[HSE06 on r2SCAN+rVV10 geometries] a free-standing (010) film of 6 cation layers cut from monoclinic (P21/c) HfO2, with 1 HCl taken up on each face per 26 Å² cell (remark: not checked against measurements; sensitive to the arrangement of H): magnitude of the difference between its faces' vacuum levels = 0.00 eV, change in ionisation energy from the bare film (from the bulk band edge, mean of both faces) = 0.07 eV
[LDA on r2SCAN+rVV10 geometries] Pca2_1 ZrO₂ (110) slab in vacuum (8 cation layers), polar c axis, coverage of 2 H₂O per 37 Å² on each face (remark: not checked against measurements; sensitive to the arrangement of H): magnitude of the difference between its faces' vacuum levels = 0.01 eV